Task: estimate the r2SCAN+rVV10//rev-vdW-DF2 result for the surface step Si$_2$H$_6$* → SiH$_3$SiH$_2$* + H* on the Ni termination of δ-Ni$_2$Si(100) (cell axes b < a < c) covered beforehand with 2.9 CH$_2$CHCH$_2$ per nm² (1.05 nm² surface supercell) (remark: the same calculation in rev-vdW-DF2 missed its lab check on clean surfaces' barriers; the layer rearranges into a higher form than its reference, and a lower one may exist; an adsorbate has partly split).
Answer: reverse barrier height, E$_b$,rev, from products at infinite separation on the surface 0.26 eV

Task: estimate the r2SCAN result for TaC [Fm-3m, cubic] (stretched along [110], otherwise unconstrained) (remark: past the first instability in r2SCAN).
Answer: length of the most stretched Ta–C bond at 40% tensile strain 2.638 Å, length of the most stretched Ta–C bond at 42.5% tensile strain 2.669 Å and length of the most stretched Ta–C bond at 45% tensile strain 2.699 Å